Computed values

r²SCAN run on α-quartz SiO2 in P3_221, F–H defect pair (F_O–H_i), charge 0, C1 symmetry, local vibrational mode: the 3rd highest of 4, mainly a stretch of Si-F, in a phonon gap (remark: its lab check passed, but had no case like this) finished: isotopic shift Δν in the harmonic approximation (³⁰Si relative to ²⁸Si at a site 1.58 Å from the F of the defect) = -13.4 cm-1
r²SCAN run on amorphous In-Ga-Zn oxide (In:Ga:Zn = 2:1:1), O atom (bonded to 1 In, 1 Ga and 2 Zn at 1.87 to 2.18 Å), defect-free, quenched sample 1 (remark: such values missed their lab check; a learned potential made the glass) finished: ¹⁷O quadrupolar coupling constant C_Q = -1.87 MHz, quadrupolar asymmetry parameter ηQ = 0.75
optB88-vdW//rev-vdW-DF2 run on CH3CCH adsorbed on Si-terminated hexagonal MoSi2(10-11) (remark: the same calculation in rev-vdW-DF2 missed its lab check) finished: Ead (negative = bound) = -2.57 eV, formation energy with CH4(g) and H2(g) as reference states = 2.20 eV
rev-vdW-DF2 run on Ru(PhEt)(chd) adsorbed on Ru(0001), PhEt: ethylbenzene, chd: 1,3-cyclohexadiene finished: change in zero-point energy upon adsorption = -0.11 eV, Bader charge on the adsorbate (net) = -0.07 e, work function change upon adsorption at one adsorbate per 1.59 nm² = -1.28 eV, ω_max of the adsorbate (harmonic) = 3079 cm-1
CCSD(T)//ωB97X-D3(BJ) run on gaseous dmamp, name: 1-dimethylamino-2-methyl-2-propoxyl radical finished: adiabatic electron affinity EA_ad = 2.07 eV
spin-polarized r2SCAN+rVV10 on geometries relaxed without spin run on tetragonal KNbO3(001) film (space group P4mm) between two short-circuited IrO2-terminated SrIrO3(001) electrodes, 17 cation planes thick, ending in KO, cubic perovskite SrIrO3 strained to fit the film, abrupt single-domain model (remark: the same calculation in HSE06 missed its lab check; sensitive to spin) finished: n-type Schottky barrier with polarisation pointing away from the interface = 1.25 eV, electron Schottky barrier height with polarization pointing toward the interface = 0.31 eV, φBp at the interface where P points from the electrode into the film = 0.73 eV, hole SBH at the interface on the head side of the polarization vector = 1.66 eV
r2SCAN on r2SCAN+rVV10 geometries run on adsorbate-free Mo(110), S atom (in CH3OS; bonded to O and C, and to 2 Mo of the surface) of reacted MeSO3H (split into CH3OS (on Mo), O (on Mo) and OH (on Mo)), coverage 0.89 per nm² (remark: other products may be lower) finished: Q_Bader of S (ground state) = 0.38 e, Bader charge of S with the core hole (hole charge included) = 0.06 e, ΔN_Bader of the adsorbate (core-hole state minus ground state, overestimates charge transfer) = 0.87
r²SCAN run on amorphous phase of In-Ga-Zn-O with 3:2:1 cation stoichiometry, O atom (bonded to 2 In and 1 Ga; 2.47 Å from the defect) at an O vacancy (charge +2; the missing O was bonded to 3 In and 1 Ga; nearest metals In at 2.1 Å, In at 2.5 Å, In at 2.5 Å, Ga at 2.8 Å and Ga at 3.7 Å) (remark: such values missed their lab check; a learned potential made the glass) finished: ¹⁷O quadrupolar coupling constant C_Q = 5.84 MHz, quadrupolar asymmetry parameter ηQ = 0.36
RPBE-D3(0) on r2SCAN+rVV10 geometries run on one He atom on free-standing monolayer 1H-MoS2 with two neighbouring S vacancies in the upper face (remark: r2SCAN+rVV10 missed its lab check on the few such cases measured) finished: adsorption energy (in its physisorption well on the upper side, negative if bound) = -0.026 eV
rev-vdW-DF2 run on the reaction BF* → B* + F* on Rh(111) (remark: not checked against measurements) finished: ΔE_rxn (species adsorbed separately) = 2.02 eV
r²SCAN run on InGaZnO4 in the amorphous state, O atom (bonded to 1 Ga and 3 Zn; to 1 Ga and 2 Zn without the defect; 2.50 Å from the defect) at interstitial H (charge -1; as H on metal; nearest metals In at 1.9 Å, Zn at 2.1 Å, Ga at 2.1 Å, Zn at 2.3 Å and In at 3.1 Å) (remark: not checked against measurements; a learned potential made the glass; usually not the lowest form at this charge; without the cell's charged background, about 0.2 eV higher per unit of positive charge; with the core hole its sign may differ) finished: O 1s XPS binding energy shift (initial-state approximation) referenced to the mean of all O sites in the defect-free film = 0.21 eV, O 1s binding energy shift in the initial-state approximation, relative to the same atom without the defect = -0.17 eV
r2SCAN+rVV10 run on single Rh atom on suspended single-layer 1H-WS2 with one V_S in the top face (remark: this method missed its lab check) finished: depth of the deepest binding site below the free-atom energy (positive if bound) = 4.77 eV, ETS (through-sheet penetration, free atom = 0) = 0.88 eV, formation energy at the most stable site, referenced to bulk Rh = 1.01 eV, energy of the penetration transition state referenced to bulk Rh = 6.67 eV, energy relative to an adatom on the pristine sheet at its deepest site = -2.10 eV, transition-state energy for passing through the sheet, relative to an adatom on the pristine sheet = 3.55 eV
r²SCAN run on amorphous phase of In-Ga-Zn-O with 4:1:1 cation stoichiometry, O atom (bonded to 2 In, 1 Ga and 1 Zn at 1.88 to 2.33 Å), defect-free, quenched sample 1 (remark: such values missed their lab check; a learned potential made the glass) finished: ¹⁷O quadrupolar coupling constant C_Q = 3.87 MHz, quadrupolar asymmetry parameter ηQ = 0.14
harmonic transition-state theory on optB88-vdW//rev-vdW-DF2 run on *SiF4 → *SiF3 + *F on Ir(211) predosed with silicon to 16.4 atoms nm⁻², 1.09 nm² cell (remark: the same calculation in rev-vdW-DF2 missed its lab check on clean surfaces' barriers; the layer is metastable) finished: log10 of the reaction probability per gas-surface collision at 300 °C = -7.0
RPBE run on titanium at the coincidence-lattice interface of molybdenum (110) with the nitrogen-terminated (111) face of TiN, one solute atom per 0.98 nm², matched at 14:13 surface cells, rotated by 0.8°, TiN strained by 0.2% and -2.7% (remark: the same calculation in r2SCAN missed its lab check; an idealized interface, with no sites tried inside the TiN; the fracture surfaces are metastable) finished: change in ideal work of separation per segregant atom, Rice-Wang thermodynamic model, segregant on the TiN fracture surface (negative if embrittling) = -1.95 eV
r2SCAN-D4//PBE0-D3(BJ) run on the gas-phase reaction SiCl3OCH(CH2N(CH3)2)(CH3) → CH3N(CH3)CH2CHCH2 + SiCl3OH (remark: not checked against measurements) finished: heat of reaction, ΔH, at 298 K = 78.9 kJ/mol